Within r2SCAN+rVV10, the reaction S-H* + TiCl4 → S-TiCl3* + HCl (first ligand exchange) on zinc-blende ZnS(110) covered with one H<sub>2</sub>S per outermost Zn, of which one third are split into SH and H (1.22 nm² cell) (remark: the reference surface relaxed to a lower form) is found to have a Bader atomic charge Q(S) of the reacting atom in the transition-state structure of -0.46 e, a Bader atomic charge Q(H) of the reacting atom in the transition-state structure of 0.34 e, a Bader atomic charge Q(Ti) of the reacting atom in the transition-state structure of 2.02 e and a Bader atomic charge Q(Cl) of the reacting atom in the transition-state structure of -0.49 e.